Simulation summary

Calculations on the (010) surface of RbBa2TaO5 (Immm) (12.9 Å film) with r2SCAN meta-GGA yield an IP of 4.76 eV.

With DFT (PBEsol), we obtain for a neutral Ca vacancy defect (Vac_Ca) in calcium nickel zinc phosphide Ca2Ni4ZnP3 (P-4m2) (30-atom supercell) a N(E) within ~0.4 eV of EF of 0.535 states/eV per atom.

With r²SCAN+SOC, we obtain for the (100) face of calcium ruthenium copper silicide CaRuCuSi2 (I-4m2) (t_film = 8.0 Å) a N(E) within ~0.2 eV of EF of 0.566 states/eV per atom.

With optB88-vdW, we obtain for K5HBr4(100) (I4/mmm) (t_film = 9.2 Å) a computed minimum direct band gap of 3.278 eV.

Calculations on the (110) face of Mg-Ta-Ir-Zn compound MgTaIrZn (F-43m) (t_film = 8.9 Å) with r²SCAN+SOC yield an electron work function of 4.36 eV.

Calculations on the indium gallium telluride In2GaTe3 (C2/m) with DFT (PBEsol) yield a N(E) within ~0.4 eV of EF of 0.414 states/eV per atom.

Calculations on the (10-10) surface of Co5Ni (P-62m) (14.8 Å film) with DFT (PBEsol) yield a N(E) within ~0.2 eV of EF of 0.967 states/eV per atom, a spin polarization near the Fermi level of -69.51 % and a largest local magnetic moment (spin contribution) of 1.921 μB.

Calculations on a neutral Pt vacancy defect (Vac_Pt) in Pt-Pd compound Pt2Pd7 (P-62m) (27-atom supercell) with r2SCAN meta-GGA yield a N(E) within ~0.4 eV of EF of 1.574 states/eV per atom.

Calculations on a Co-on-W substitution (Co_W) in tungsten arsenide WAs2 (C2/m) (sublattice concentration 1/12) with HSE06 hybrid DFT yield a N(E) within ~0.4 eV of EF of 0.243 states/eV per atom.

With DFT (PBEsol), we obtain for Au4GeBi2 (P21/m) a minimum atomic pair distance r_min of 2.535 Å.

Calculations on the cesium magnesium thallium chloride CsMgTlCl6 (P312) with N12 yield a computed gap between the highest occupied and lowest unoccupied levels of 2.611 eV.

With HSE06 hybrid DFT, we obtain for the (010) surface of LaAu3Al3 (Pmmn) (10.6 Å film) a computed bandgap energy of 0.00 eV.

With r2SCAN meta-GGA, we obtain for the (10-11) face of Co-Cu compound Co3Cu2 (R-3m) (t_film = 4.3 Å) an avg. NN distance rNN of 2.386 Å, a slab thickness between the outermost nuclei of 3.431 Å and a minimum atomic pair distance r_min of 2.339 Å.

With HSE06 hybrid DFT, we obtain for the (100) face of Ca-La-Zn compound CaLaZn (I4mm) (t_film = 3.6 Å) (remark: doubtful: it includes the strain energy of another functional's geometry) a surface energy of 0.83 J m⁻².

Calculations on the (110) face of barium tantalum oxide Ba2Ta2O7 (C2/m) (t_film = 18.6 Å) with revTPSS yield an IP of 6.05 eV.

Calculations on a Br-on-F substitution (Br_F) (7-fold site) in strontium silver fluoride SrAg6F8 (R-3) (sublattice concentration 1/16) with HSE12s yield a computed widest DOS gap near the Fermi level EF of 2.473 eV and a computed gap between the highest occupied and lowest unoccupied levels of 2.473 eV.

With v2-sregTM, we obtain for the (10-10) face of Co-Sn compound CoSn (P6_3/mmc) (t_film = 13.3 Å) an electron work function of 4.32 eV.

With SOGGA, we obtain for the Fe-Co-Ni compound Fe3Co2Ni3 (P3m1) (remark: doubtful: it includes the strain energy of another functional's geometry) a formation energy of 0.04 eV per atom.

With r2SCAN meta-GGA, we obtain for the rubidium sodium lead arsenide RbNaPb2As2 (Cm) a volume of 32.0 A^3/atom.

With r²SCAN+rVV10, we obtain for N substituting for O (2-fold site) in CaGa2As2O7 (R32) (1 in 21) a ΔE_sub of 4.69 eV.

With DFT-LDA, we obtain for a neutral Ga vacancy (5-fold site) in Sc3Cu6Ga5 (C2/m) (28-atom cell, from the pure elements) (remark: doubtful: it includes the strain energy of another functional's geometry) an energy of formation of 2.22 eV.

With r²SCAN+D3(BJ), we obtain for a Br-on-Cl substitution (Br_Cl) in YOCl (R-3m) (sublattice concentration 1/8) a ΔE_sub of 0.47 eV.

With r2SCAN meta-GGA, we obtain for the (001) face of Ni-Al compound Ni8Al (I4/mmm) (t_film = 7.0 Å) a total magnetic moment per atom of 0.48 μB/atom.

With DFT (PBEsol), we obtain for the (101) face of Mg-Pt-Au compound Mg3PtAu2 (P4/mmm) (t_film = 6.0 Å) a N(E) within ~0.2 eV of EF of 0.369 states/eV per atom.

Calculations on the yttrium manganese silicide YMnSi (Pnma) with WC yield a N(E) within ~0.4 eV of EF of 0.812 states/eV per atom and a largest local magnetic moment (spin contribution) of 3.100 μB.

With OFR2, we obtain for V substituting for Mo in Ta3Mo2 (I4/mmm) (1 in 10) (remark: doubtful: it includes the strain energy of another functional's geometry) a ΔE_sub of 0.49 eV.

Calculations on a thin (100)-oriented layer of Ca-Pd-Bi compound CaPdBi (~11 Å thick, indexed on the ordered crystal's axes, outermost Bi replaced by In) with DFT (PBEsol) yield an avg. NN distance rNN of 2.799 Å, a z_max − z_min of the atomic positions of 11.02 Å and a dNN between a substituted site and the rest of the film of 2.637 Å.

With r²SCAN+rVV10, we obtain for Nb5In (P4/mmm) a N(E) within ~0.2 eV of EF of 0.759 states/eV per atom.

Calculations on a Ni-on-Co substitution (Ni_Co) in tantalum cobalt sulfide Ta9Co2S6 (P-62m) (sublattice concentration 1/4) with r²SCAN+rVV10 yield a N(E) within ~0.4 eV of EF of 0.481 states/eV per atom.

With HSE06 hybrid DFT, we obtain for Cs2TeI4 (I4/mmm) a cell parameter a of 8.687 Å, a unit-cell parameter c of 10.31 Å, a D_calc of 3.845 g/cm3, an avg. NN distance rNN of 3.268 Å and a minimum atomic pair distance r_min of 2.971 Å.

With DFT-LDA, we obtain for the scandium tantalum carbide ScTaC2 (Pmmn) a formation energy of -0.77 eV per atom.

With vdW-DF3-opt1, we obtain for Sc6Sb2P (P-62m) a N(E) within ~0.4 eV of EF of 1.229 states/eV per atom.